[mBEEF] Ca2IrInN (space group P4/mmm): volume = 20.4 Å³/atom
[HSE06] wurtzite MgSe (space group P63mc), +2.4% biaxial strain in the (10-10) plane, other dimensions held: calculated smallest direct gap = 3.436 eV; vs observed: unstrained MgSe (zinc blende, F-43m): band gap 4.05 eV (300 K)
[PBEsol] Ca3ZnAl3Ge2 (space group P-62m) (remark: without LO-TO splitting): highest zone-center phonon frequency = 284 cm-1
[SCAN] RbIBr2 (space group P6_3/mmc) (remark: doubtful): hole mass (harmonic mean over directions) = 2.047 m_e
[PBEsol] ordered In0.5Al0.5Te (space group C2/m) (remark: without LO-TO splitting): highest zone-center phonon frequency = 350 cm-1
[PBEsol] NbRhAg2 intermetallic (space group P4/mmm), on the lattice of NbRhCo2: mean distance to the nearest neighbour = 2.596 Å, mean distance from the Ag site to its 12 nearest neighbours = 2.603 Å
[PBEsol] calcium iron oxide Ca2FeO3 (space group P-3m1): lowest optical phonon at the zone centre (negative if imaginary) = 116.2 cm⁻¹
[r²SCAN] TlYSSe (space group P-6m2), -3.6% uniaxial strain along [0001]: lowest optical phonon at the zone centre (negative if imaginary) = 37.33 cm⁻¹, mean electronic relative permittivity = 6.971, long-wavelength refractive index (mean over directions) = 2.640, birefringence (extraordinary less ordinary index) = 0.091